MnTa2Te6 (C2/m) / r2SCAN+rVV10 / atomic volume 26.9 Å³ per atom
CaGeN$_{2}$ (I$\bar{4}$2d) / r2SCAN / atomic volume 13.2 Å³ per atom
(010) ordered PbIn$_{1.875}$Al$_{0.125}$O$_{5}$ surface (Cm) / r2SCAN / E$_{surf}$ 0.80 J/m2
Lu2NiAg (P4/mmm) / r2SCAN / formation energy from the elements -0.36 eV atom⁻¹
Bi$_{2}$Sr$_{4}$Te (I$\bar{4}$2d) / r2SCAN+rVV10 / ρ 5.85 g/cm3 / energy relative to the most stable decomposition products -26 meV per atom / cohesive energy 3.59 eV atom⁻¹
Ag$_{16}$Al$_{8}$Ga$_{7}$S$_{32}$Tl (I$\bar{4}$) / r2SCANh / formation energy from the elements -0.78 eV atom⁻¹
BaCu2SnS4 (P3121), (0001) surface / r2SCAN+rVV10 (remark: may be polar) / E$_{surf}$ 0.85 J/m2
(111) Ga$_{4}$LiNi$_{3}$ surface (Im$\bar{3}$m), NSP calculation / r2SCAN / E$_{surf}$ 1.11 J/m2
F$_{40}$PSb$_{7}$ (P$\bar{1}$) / rev-vdW-DF2 / formation energy from the elements -2.26 eV atom⁻¹
(0001) Co$_{3}$FeNi$_{3}$ surface (P6$_{3}$/m) / r2SCAN / E$_{surf}$ 2.27 J/m2
FeTi (Pm$\bar{3}$m), Pb at infinite dilution / r2SCAN / Pb solution energy E$_{sol}$ 2.14 eV / solution energy of Pb referenced to its chemical potential at saturation 2.14 eV / Pb-induced volume change per dopant atom 6.7 Å³ / Pb–vacancy binding energy 0.52 eV
Sc2Ti3Si4 (P21/c), (30-2) surface / r2SCAN / work function φ 3.87 eV
Zr2O (P312) / r2SCAN+rVV10 / formation energy from the elements -2.01 eV atom⁻¹
AsTeTh (P4/nmm) / r2SCAN / formation energy from the elements -1.36 eV atom⁻¹
Bi$_{2}$Sc$_{3}$Te (P$\bar{3}$m1) / r2SCAN / calculated band-gap energy 0.00 eV
As$_{2}$Sr (P2$_{1}$/m) / r2SCAN+rVV10 / atomic volume 25.5 Å³ per atom